Computed values

DD-PBE0 on HSE06 geometries run on hexagonal gallium nitride, Cd_Ga-Mg_Ga, charge -1, spin 1/2, about Cs symmetry, nucleus: Ga with 4 N at 1.92 to 1.97 Å, 4.43 Å from the atom with the most spin, mean of 2 alike finished: e²qQ/h for ⁶⁹Ga = -9.96 MHz, spin-up minus spin-down electron count in the atom's Voronoi cell = 0.001 electrons
HSE06 run on beta-gallium(III) oxide [C2/m, no. 12], Li_Ga-Sn_Ga, charge +1, spin 1, on the Ga site with 4 O at a mean 1.84 Å and the Ga site with 6 O at a mean 2.00 Å, about Cs symmetry, nucleus: Ga with 4 O at 1.81 to 1.89 Å, 1.89 Å from the atom with the most spin, mean of 2 alike (remark: the sign means little, as η is near 1) finished: e²qQ/h for ⁶⁹Ga = 23.7 MHz, ηQ = 0.98